Calculated properties

Crystal	Symmetry	Method	r2SCAN+U energy of the lowest unoccupied 4f state [eV]	Highest filled 4f level in r2SCAN+U [eV]
tetragonal SrEu(HF2)2F2	P4mm, #99	r2SCAN+U, with Eu²⁺ and U = 5 eV	15.5	4.7
EuBeSiO4	I-4	r2SCAN+U, with Eu²⁺ and U = 5 eV	12.9	2.4
EuMgH4	Cmc21	r2SCAN+U, with Eu²⁺ and U = 5 eV	9.5	-0.8
EuCuScS3	Cmcm	r2SCAN+U, with Eu²⁺ and U = 5 eV	9.4	-0.6